rev-vdW-DF2//r2SCAN+rVV10 predicts that the reaction Ru(EtCp)2 → C14H17Ru* + H* (by C-H scission; Ru(EtCp)2 = bis(ethylcyclopentadienyl)ruthenium) at a full inhibitor layer of butanal (bound by butanal → C4H7O* + ½ H2; 3.8 per nm²) on clean Ru(0001) surface (surface cell area 1.57 nm²) (remark: not checked against measurements; the inhibitors move aside, over an unknown barrier) has an apparent activation energy relative to the separated reactants of 1.01 eV, an activation energy E$_{a}$ referenced to the adsorbed state of 1.71 eV, a transition-state destabilization by the inhibitor (positive if raised), inhibited minus uninhibited surface at their respective best sites of 2.84 eV and an energy change of reaction from isolated reactants to adsorbed products of 0.43 eV. rev-vdW-DF2//r2SCAN+rVV10 gives the reaction [C2H3O2]* + Ru(dmbd)(CO)3 → [C2H3O2]Ru(dmbd)(CO)2* + CO (Ru(dmbd)(CO)3 = tricarbonyl(2,3-dimethylbutadiene)ruthenium) at a full inhibitor layer of acetic acid (bound by AcOH + NH2* → C2H3O2* + NH3; 4.3 per nm²), less one molecule per cell, on amorphous Si$_{3}$N$_{4}$ with 4.3 NH$_{2}$ and 4.3 NH per 100 Å² of surface (surface cell area 1.16 nm²) (remark: not checked against measurements; an unconfirmed saddle; its edge-sharing tetrahedra may be unusually reactive; one patch of a glass that a learned potential made; the slab has a lower form) an apparent activation energy relative to the separated reactants of 1.14 eV and an activation energy E$_{a}$ referenced to the adsorbed state of 1.82 eV. optB88-vdW//r2SCAN+rVV10 predicts that the reaction O-H* + MoO2Cl2 → O-MoO2Cl* + HCl at a full inhibitor layer of ethanethiol (bound by EtSH + OH* → C2H5S* + H2O; 4.5 per nm²) on amorphous Al$_{2}$O$_{3}$ film surface with an areal OH density of 7.2/nm² (surface cell area 1.11 nm²) (remark: not checked against measurements; an unconfirmed saddle; one patch of a glass that a learned potential made; the slab has a lower form) has an apparent activation energy relative to the separated reactants of 0.47 eV and an activation energy E$_{a}$ referenced to the adsorbed state of 1.48 eV. r2SCAN+rVV10 predicts that the reaction [C2F3O2]* + MoO2Cl2 → Cl* + [C2F3O2]MoO2Cl at a full inhibitor layer of CF3COOH (bound by CF3COOH + OH* → C2O2F3* + H2O; 3.4 per nm²), less one molecule per cell, on amorphous SiO$_{2}$ film surface with an areal OH density of 4.1/nm² (surface cell area 1.45 nm²) (remark: not checked against measurements; an unconfirmed saddle; one patch of a glass that a learned potential made; the slab has a lower form) has an apparent activation energy relative to the separated reactants of 0.80 eV and an activation energy E$_{a}$ referenced to the adsorbed state of 1.54 eV. r2SCAN+rVV10 predicts that the reaction Hf(NMe2)4 → C8H23HfN4* + H* (by C-H scission; Hf(NMe2)4 = tetrakis(dimethylamido)hafnium) at a full inhibitor layer of 1-hexyne (bound by BuCCH → C6H9* + ½ H2; 6.1 per nm²), less one molecule per cell, on clean Cu(111) surface (surface cell area 1.48 nm²) (remark: not checked against measurements; a surface atom is drawn up, over an unknown barrier; from a constrained structure, not a true saddle) has an apparent activation energy relative to the separated reactants of 2.99 eV and an activation energy E$_{a}$ referenced to the adsorbed state of 3.80 eV. optB88-vdW//r2SCAN+rVV10 predicts that the reaction O-H* + AlMe2(OiPr) → O-AlMe(OiPr)* + CH4 (AlMe2(OiPr) = isopropoxodimethylaluminium) on amorphous HfO$_{2}$ film surface with an areal OH density of 6.7/nm² (surface cell area 1.19 nm²) (remark: r2SCAN+rVV10 missed its lab check on barriers; one patch of a glass that a learned potential made) has an apparent activation energy relative to the separated reactants of -1.69 eV. r2SCAN+rVV10 gives the reaction O-H* + Ru(tmm)(CO)3 → O-Ru(CO)3(tmm·H)* (Ru(tmm)(CO)3 = tricarbonyl(trimethylenemethane)ruthenium) at a full inhibitor layer of ethanol (bound by EtOH + OH* → C2H5O* + H2O; 4.1 per nm²), less one molecule per cell, on amorphous TiO2 with 4.1 OH per nm² (1.46 nm² cell) (remark: not checked against measurements; one patch of a glass that a learned potential made) an apparent activation energy relative to the separated reactants of 0.84 eV, an activation energy E$_{a}$ referenced to the adsorbed state of 1.47 eV, a transition-state destabilization by the inhibitor (positive if raised), inhibited minus uninhibited surface at their respective best sites of 0.55 eV and an energy change of reaction from isolated reactants to adsorbed products of -0.43 eV. r2SCAN+rVV10 gives the reaction Hf(NMe2)4 → C8H23HfN4* + H* (by C-H scission; Hf(NMe2)4 = tetrakis(dimethylamido)hafnium) at a full inhibitor layer of benzenethiol (bound by PhSH → C6H5* + S* + ½ H2; 2.0 per nm²) on clean W(110) surface (surface cell area 1.48 nm²) (remark: not checked against measurements; an unconfirmed saddle) an apparent activation energy relative to the separated reactants of -0.49 eV, an activation energy E$_{a}$ referenced to the adsorbed state of 0.52 eV and a transition-state destabilization by the inhibitor (positive if raised), inhibited minus uninhibited surface at their respective best sites of 3.13 eV.